DFT results

WVS2Se2 [P1], neutral Se vacancy (site 2 of 4), 24-atom cell, from the pure elements
functional: HSE06+D3(BJ)
remark: doubtful: it includes the strain energy of another functional's geometry
E_f: 3.18 eV

Nb3Mo9Al4 [P-4m2], neutral Mo-on-Al antisite (next to 10 Mo and 2 Nb), 32-atom cell, from the pure elements
functional: AM05
remark: doubtful: it includes the strain energy of another functional's geometry
E_f: 1.21 eV

HfNbN2 [Pbcm], neutral N vacancy (next to 4 Hf and 2 Nb), 32-atom cell, from the pure elements
functional: HSE06
remark: doubtful: it includes the strain energy of another functional's geometry
E_f: 3.17 eV

YMnRuC2 [I-4m2], neutral Mn vacancy, 25-atom cell, from the pure elements
functional: PBEsol
E_f: 0.68 eV

Ge8S3Se5 [P1], neutral Ge interstitial, 32-atom cell, from the pure elements
functional: r²SCAN+rVV10
E_f: 2.16 eV

cadmium sulfide [R3m], neutral S vacancy (site 5 of 5), S-rich limit, 40-atom supercell
functional: r²SCAN
E_f: 3.23 eV

Ti₁₂PtIn₃ [P4/mmm], neutral Pt-on-In antisite (site 2 of 2), supercell size: 32 atoms, reference: pure elements
functional: MS-PBEl
remark: doubtful: it includes the strain energy of another functional's geometry
E_f: -1.42 eV

Ti₄RuNi₃Si₄ [Pm], neutral Si-on-Ti antisite (site 2 of 4), supercell size: 24 atoms, reference: pure elements
functional: HSE06
remark: doubtful: it includes the strain energy of another functional's geometry
E_f: 2.46 eV

Hg5Zn3Te8 [P1], neutral Zn-on-Te antisite (site 4 of 8), 32-atom cell, from the pure elements
functional: PBEsol
E_f: 2.19 eV

Hf₃Zr₇Ga₃Sb₃ [P6̄2m], neutral Hf-on-Zr antisite (15-fold site), supercell size: 32 atoms, reference: pure elements
functional: r²SCAN
E_f: 0.31 eV

Ca₅Pd₂Ge [Fmmm], neutral Ca-on-Pd antisite (site 2 of 2), supercell size: 32 atoms, reference: pure elements
functional: PET-OMat-S (machine-learned potential)
remark: doubtful: a label or description may not fit the structure that was computed
E_f: 3.29 eV

Ti₄NbNi₃Ge₄ [Pm], neutral Ni-on-Ti antisite (next to 5 Ge), supercell size: 24 atoms, reference: pure elements
functional: PET-OMat-S (machine-learned potential)
E_f: 1.43 eV

Ca2Ag [Pnma], neutral Ca-on-Ag antisite, 24-atom cell, Ca-rich
functional: r²SCAN
E_f: 1.08 eV

Pb₆Cd₂SeTe₇ [Pm], neutral Te-on-Pb antisite (site 5 of 6), supercell size: 32 atoms, reference: pure elements
functional: rev-vdW-DF2
remark: doubtful: it includes the strain energy of another functional's geometry
E_f: 1.56 eV

Fe3Ir [R-3m], neutral Fe vacancy, 32-atom cell, Fe-rich
functional: r²SCAN+rVV10
E_f: 2.25 eV

Sc₄GaC₂Bi [P6̄m2], neutral Bi vacancy, supercell size: 32 atoms, reference: pure elements
functional: r²SCAN+SOC
E_f: 1.10 eV

Ca₂PdZn₃Al₄ [P4̄m2], neutral Zn-on-Al antisite (site 3 of 3), supercell size: 30 atoms, reference: pure elements
functional: PBEsol
E_f: 0.27 eV

Ga₇AlN₅As₃ [Cm], neutral As vacancy (site 3 of 3), supercell size: 32 atoms, reference: pure elements
functional: PBEsol
remark: doubtful: it relaxed to a cell whose proportions differ from the given one's by over 8%
E_f: -0.78 eV

Nb3V4Sn2 [P-3m1], neutral Nb-on-V antisite (next to 1 V), 36-atom cell, from the pure elements
functional: SevenNet-0 (machine-learned potential)
E_f: 0.19 eV

PbCdSn₂Te₄ [P2/m], neutral Te vacancy (next to 1 Cd, 2 Pb and 3 Sn), supercell size: 32 atoms, reference: pure elements
functional: r²SCAN
E_f: 2.10 eV

Rh₃In₄ [R3̄m], neutral In self-interstitial, Rh-rich limit, 28-atom supercell
functional: PBEsol
E_f: 1.62 eV

SrMg3Cu [P21/m], neutral Cu vacancy, 60-atom cell, from the pure elements
functional: PBEsol
E_f: 0.45 eV

Sr₄SbP₂ [I4̄2d], neutral P-on-Sb antisite, supercell size: 28 atoms, reference: pure elements
functional: HSE06
remark: doubtful: it includes the strain energy of another functional's geometry
E_f: -0.11 eV

Ru₄Rh₅ [I4/mmm], neutral O interstitial defect, Rh-rich limit, 27-atom supercell
functional: r²SCAN
E_f: 1.33 eV